With r2SCAN, we obtain for a two-dimensional (2D) nanosheet of trigonal Mn2NiO8 [No. 147] (1 ML) (remark: doubtful: it includes the strain energy of another functional's geometry) an E_f of -1.1 eV per atom.

With PBEsol, we obtain for tetragonal Ti2CrIr2CoGa2 [No. 115] (remark: doubtful) a density of states within about 0.4 eV of the Fermi energy of 0.468 states/eV per atom, a spin polarisation in the vicinity of the Fermi level of -68.65 % and a maximum atom-resolved spin moment of 1.840 μ_B.

With HISS, we obtain for hafnium on the nickel site (Hf_{Ni}) in B2 nickel monoaluminide (1-in-16 replacement) a density of states within about 0.4 eV of the Fermi energy of 0.343 states/eV per atom.

With HSE06, we obtain for the (11-20) surface of Sn3SeTe2 [P-3m1] (4.4 Å film) an electron affinity (EA) of 3.5 eV.

With TASK, we obtain for titanium on the tantalum site (Ti_{Ta}) in tetragonal KNaLaTaO5 [No. 129] (1-in-4 replacement) a total spin magnetic moment of the cell of 1 μ_B and a maximum atom-resolved spin moment of 0.220 μ_B.

With PBEsol, we obtain for the (101) surface of Pt4GaSn [P4/mmm] (13.7 Å film) a vacuum work function of 4.5 eV.

With AM05, we obtain for germanium on the nickel site (Ge_{Ni}) in delta-Al3Ni2 (1-in-12 replacement) a density of states within about 0.4 eV of the Fermi energy of 0.230 states/eV per atom.

Calculations on cubic TiVRuSn [No. 216] with r2SCAN+D3(BJ) yield a density of states within about 0.2 eV of the Fermi energy of 0.104 states/eV per atom, a spin polarisation in the vicinity of the Fermi level of -73.90 % and a maximum atom-resolved spin moment of 2.516 μ_B.

Calculations on a neutral S vacancy in GaS [Pnnm] (64-atom cell, S-rich) with r2SCAN yield a formation energy E_f of 3.0 eV.

With PET-OMat-S (machine-learned potential), we obtain for tetragonal SrTaIr2Al [No. 119] (remark: without LO-TO splitting) an ω_max(Γ) of 295 cm⁻¹.

Calculations on silicon on the germanium site (Si_{Ge}) (3-fold site) in monoclinic Co2Hf3Ge4 [No. 12] (1-in-16 replacement) with r2SCAN yield a spin polarisation in the vicinity of the Fermi level of -7.77 % and a maximum atom-resolved spin moment of 0.903 μ_B.

With optB88-vdW, we obtain for a (100)-oriented monoclinic AuSnAs surface [No. 5] (16.7 Å thin film) a surface energy σ of 0.5 J/m^2.